pectolite (NaCa2Si3O8(OH)), holes / HSE06 + SOC (remark: The holes are so heavy that they may hop rather than move in bands, which the calculation assumes) / peak relaxation-time-normalized power factor at 300 K: 2.9 ×10¹⁰ W/(m K² s) / peak relaxation-time-normalized power factor at 600 K: 3.5 ×10¹⁰ W/(m K² s) / peak relaxation-time-normalized power factor at 900 K: 3.8 ×10¹⁰ W/(m K² s)
AlSbO3 (R-3) / r²SCAN and r²SCAN+rVV10 / high-frequency relative permittivity: 3.66 / ionic contribution to the dielectric constant: 3.48 / optical index n: 1.91 / birefringence δ: 0.071 / sub-bandgap reflectance: 0.098 / electronic polarizability αe: 7.78 Å³ per formula unit